DFT results

r2SCAN+D3(BJ)-ATM gives a (1 1 0)-oriented surface of PtIrSi (No. 216) (8.0-Å-thick slab) a DOS near EF (about ±0.2 eV) of 0.483 states/eV per atom. PBEsol+DMFT gives VYOSe2 (No. 12) a long-time d-shell moment in the paramagnet (maximum over sites) of 2.202 μB and a largest instantaneous d-shell magnetic moment of 2.503 μB. TM gives a (0001)-oriented surface of Cu3Pt (No. 194) (8.4-Å-thick slab) (remark: doubtful: it includes the strain energy of another functional's geometry) a surface energy per unit area of 1.95 J/m^2. SevenNet-0 (machine-learned potential) predicts that a (1 0 1)-oriented surface of Ni4Co (No. 87) (8.8-Å-thick slab) has a surface energy per unit area of 2.19 J/m^2. LDA predicts that GeNO2 (No. 6) has a calculated largest eigenvalue gap in the neighborhood of the Fermi level of 3.373 eV and a calculated energy separation between the highest filled and lowest empty states of 3.373 eV. HSE06 predicts that Ge-site P (PGe) (site 6 of 8) in SnSi3Ge4 (No. 6) (substitution level 1/16) has a calculated largest eigenvalue gap in the neighborhood of the Fermi level of 0.240 eV and a calculated energy separation between the highest filled and lowest empty states of 0.000 eV. HSE06 predicts that AlGa2AsSe3 (No. 8) has a calculated smallest valence-to-conduction band gap at the same k-point of 1.347 eV. r2SCAN predicts that a (1 1 0)-oriented surface of AlMoTaTi (No. 99) (4.6-Å-thick slab) has a mean nearest-neighbour distance of 2.637 Å, a slab thickness between the outermost nuclei of 3.139 Å and a shortest interatomic distance of 2.561 Å. r2SCAN+SOC predicts that a (1 0 0)-oriented surface of CuPd2Hf (No. 139) (7.9-Å-thick slab) (remark: doubtful: it includes the strain energy of another functional's geometry) has a surface energy per unit area of 2.14 J/m^2. TM gives the (0001) surface of Au2Sb (P63/mmc) (4.3 Å film) a work function Φ of 4.61 eV. PBEsol gives Ge-site Ga (GaGe) (site 1 of 3) in Fe6MnGe6 (No. 191) (16.7% Ga-doped) a DOS near EF (about ±0.4 eV) of 0.808 states/eV per atom, a spin polarization P close to the Fermi level of -43.89 %, a total magnetization of the cell of 12.8 μB and a maximum atom-resolved spin moment of 3.657 μB. HSE03 predicts that Cu4BaP2 (No. 166) has a DOS near EF (about ±0.4 eV) of 0.152 states/eV per atom.